First-principles data

The point defect Zn_In (site 1 of 2) in Al5 As7 In2 (space group R3m) (1 in 6) was studied in r²SCAN (remark: doubtful), where its net spin magnetisation per cell equals 0.215 μB and its maximum local spin moment equals 0.030 μB. The point defect Se_Cl (site 2 of 2) in Br1 Cl3 Cs4 (space group Cmmm) (1 in 12) was studied in r²SCAN, where its net spin magnetisation per cell equals 1 μB and its maximum local spin moment equals 0.870 μB. Within HSE06, the point defect Co_Al in TiSi2-type RuAl2 (1 in 16) (remark: doubtful: the moment doesn't fit the electron count, so bands are partly filled on this k-mesh) is found to have a net spin magnetisation per cell of 2.25 μB and a maximum local spin moment of 2.314 μB. The point defect Ge_V in zircon lutetium orthovanadate (1 in 6) was studied in r²SCAN, where its net spin magnetisation per cell equals 1 μB and its maximum local spin moment equals 0.171 μB. Within DD-r2SCANH, the point defect Va_Na^0 in I3 K2 Na1 (space group Immm) (30-atom cell) (remark: doubtful) is found to have a net spin magnetisation per cell of 1 μB. Within r²SCAN, Fe substituting for Cr in CrAu6In (space group P4/mmm) (1 in 4) (remark: not the ground state) is found to have a net spin magnetisation per cell of 15.93 μB and a maximum local spin moment of 4.008 μB. Within r2SCAN+D3(BJ), the point defect Ti_Sc (site 2 of 2) in Bi1 Sb1 Sc2 Te6 (space group P1) (1 in 6) is found to have a net spin magnetisation per cell of 1 μB and a maximum local spin moment of 0.940 μB. The point defect Mo_Sr in tetragonal SrCuO2 (1 in 8) was studied in MGGAC (remark: doubtful), where its net spin magnetisation per cell equals 2.041 μB. Within r2SCAN+D3(BJ)-ATM, the point defect Ta_Ti in Ca1 Ge1 O5 Ti1 (space group C2/c) (1 in 4) is found to have a net spin magnetisation per cell of 1 μB and a maximum local spin moment of 0.368 μB. The point defect Fe_Al in Al2 N3 Sc1 (space group I-4m2) (1 in 10) was studied in r²SCAN, where its net spin magnetisation per cell equals 5 μB and its maximum local spin moment equals 3.676 μB. Within GGA-PBEsol, the point defect Va_Pd^0 (site 2 of 5) in Ga1 Pd14 V1 (space group P4/mmm) (32-atom cell) (remark: doubtful) is found to have a net spin magnetisation per cell of 1.512 μB. N substituting for Se (site 5 of 7) in W3ReSSe7 (space group Pm) (7.14% N) was studied in rVV10 (remark: doubtful), where its net spin magnetisation per cell equals 0.000 μB.